Simulation summary

r2SCAN predicts that AsBiO4 (space group I4_1/amd) has a density of 6.76 g/cm³, an energy above the lowest-energy combination of other phases of 17 meV per atom and an E_coh of 4.16 eV/atom. When AsBiO4 (rooseveltite, P21/c) is measured, the density is 7.01 g/cm³.
HSE06+D3 gives NaInTe2 (space group I-42d) a net magnetization of 0.00 Bohr magnetons per atom.
G0W0@r²SCAN predicts that F2MoO4Sn (space group P-1) has a calculated G₀W₀ gap of 5.82 eV.
r2SCAN predicts that Ba2O5Sc2(010) (space group Pbam) has a surface energy per unit area of 0.78 J/m^2.
r²SCAN+rVV10 gives Cs3Pd4Sn2 (space group Fmm2) a density of 5.05 g/cm³, an energy above the lowest-energy combination of other phases of 42 meV per atom, an E_coh of 3.34 eV/atom and a D(EF) of 0.55 per eV per atom.
HSE06 gives Br11VZr6 (space group P-1) a calculated band-gap energy of 1.39 eV.
r²SCAN+D4 gives ZrF2 (space group P63/mmc) a formation energy from the elements of -3.16 eV/atom.
HSE06 gives BCa8O48Ru8Sr8Y7 (space group P1) (remark: the magnetic order is undecided) a net magnetization of 0.00 Bohr magnetons per atom.
r²SCAN+rVV10 predicts that Cd(OH)F (space group Pnma) has a density of 5.25 g/cm³ and an E_coh of 3.54 eV/atom.
HSEsol predicts that O48Sn16TeTi7 (space group Cmmm) has a net magnetization of 0.00 Bohr magnetons per atom.
r2SCAN gives Al2MgN2 (space group P6_3/mmc) a calculated band-gap energy of 1.32 eV.
r²SCAN, from the Fermi surface predicts that AlNdNi (space group P-62m) has a mean plasma frequency of 3.07 eV.
HSE06 gives Be2InLiTe4 (space group Pc) a net magnetization of 0.00 Bohr magnetons per atom.
r2SCAN gives Gd3O(CO3)3(OH) (space group P31c) (remark: the magnetic order is undecided) a net magnetization of 0.00 Bohr magnetons per atom.
r²SCANh predicts that Zn15PdSn8O32 (space group Cmm2) has a calculated energy gap including spin-orbit interaction of 1.90 eV, a density of 6.51 g/cm³ and an energy above the lowest-energy combination of other phases of 55 meV per atom.
r2SCAN predicts that As6Co14CsFe6 (space group P-3m1) has a volume of 14.0 Å³ per atom.
HSEsol predicts that AgIMg26Se26 (space group F-43m) has a formation energy from the elements of -1.35 eV/atom.
vdW-DF-cx predicts that CaCsNdTe3 (space group Pmmn) has a volume of 37.4 Å³ per atom.
r2SCAN gives the (11-2) surface of Y2O2(CO3) (space group C2/c) an ionization potential (IP) of 6.43 eV.
r²SCANh gives Nb7O40ReRhTa7 (space group Cm) a volume of 17.7 Å³ per atom.
r2SCAN predicts that O9P3Ru (space group P-1) has a max. atomic moment of 0.64 Bohr magnetons, a μ_0M_s of 0.00 T and an energy of the lowest non-ferromagnetic order relative to the ferromagnetic state of -3 meV per magnetic atom.
r2SCAN gives CoLiP (space group Pnma) a formation energy from the elements of -0.67 eV/atom.
r²SCAN+rVV10 predicts that CuO3Ta(10-10) (space group R-3c) has a surface energy per unit area of 1.00 J/m^2.
r²SCAN+rVV10 predicts that FGeN(0001) (space group P-3m1) has an ionization energy (IE) calculated with a semilocal XC functional of 10.80 eV and a χ (semilocal DFT) of 10.08 eV.